Simulation summary

Crystal; Space group; Case; Functional; Result
thortveitite-type dicalcium diarsenate; -; -; PBEsol; formation energy -2.14 eV/atom
SrPbHgO₂ICl; Cm, No. 8; -; MACE-MPA-0 (machine-learned potential); formation energy -1.54 eV/atom
TaW3Mo4; Pmmm; -; MS0; theoretical energy gap 0.00 eV
Zr₂InN; R-3m, No. 166; -; r2SCAN; "basal-plane ρλ 17.84 10⁻¹⁶ Ω m²; ρ0 × λ (∥ c) 17.54 10⁻¹⁶ Ω m²"
1T-platinum disulphide; -; +3% biaxial strain in the (10-10) plane, other dimensions held; HISS; theoretical minimum vertical band gap 2.134 eV
TiAu₂Sn; P4/mmm, No. 123; -; PET-OMAD-S (machine-learned potential); bulk modulus B0 127 GPa
LaCuTe; P-6m2, No. 187; -; AM05+SOC; DOS near EF (about ±0.2 eV) 0.227 states/eV per atom
HfZrN₂Se; C2/m, No. 12; -; PBEsol; electron effective mass m* 0.41 m0